Calculated properties

| formula | space group | case | functional | remark | calculated energy band gap [eV] | observed |
|---|---|---|---|---|---|---|
| BaSr4N2Te2 | C2/m, No. 12 | - | MS-B86bl | - | 1.03 | - |
| ScFeO3 (scandium iron oxide) | Amm2, No. 38 | - | HSEsol | not the ground state | 2.50 | - |
| Sb3Se2 | R-3m, No. 166 | (0001) plane strained biaxially by -2.4% | GAM | - | 0.00 | - |
| RaBaSe2 (radium barium selenide) | R-3m, No. 166 | - | HISS | - | 3.20 | - |
| MgZnS2 (magnesium zinc sulfide) | P3m1, No. 156 | under uniaxial strain of +3% in the [1-100] direction | RS-DDH | - | 3.99 | - |
| In3AlN3As | Cm, No. 8 | - | r2SCAN | - | 0.23 | - |
| NaAlPoTe | Ima2, No. 46 | - | PBEsol | - | 0.99 | - |
| AgGa2AsS2 | I-4m2, No. 119 | - | LDA | doubtful: the gap is so narrow that the bands may be crossed or inverted | 0.04 | - |
| CsKSe (cesium potassium selenide) | F-43m, No. 216 | keeping the CsKS lattice | PBEsol | - | 2.01 | - |
| Cd4Te3Se | P-43m, No. 215 | - | HSE06@PBE | - | 1.31 | - |
| Ti2CN4 | P-3m1, No. 164 | keeping the Hf2CN4 lattice | HSE06 | - | 1.51 | - |
| WHfZrO6 | P312 | - | HISS | doubtful | 0.57 | - |
| BaMgTe2 (barium magnesium telluride) | R3m, No. 160 | - | HSE06 | - | 2.12 | - |
| Ga5AsSb4 | I-4m2 | - | r²SCAN0 | - | 1.29 | GaAs0.2Sb0.8 (alloy, F-43m): band gap 0.68 eV (polycrystal, 300 K, optical) |
| Zn2STe | P3m1, No. 156 | under uniaxial strain of +1.5% in the [0001] direction | sX-LDA | - | 0.87 | unstrained ZnS0.5Te0.5 (alloy): band gap 2.36 eV |
| Mg3Rh2PdIn3 | P-62m | - | HISS | - | 0.00 | - |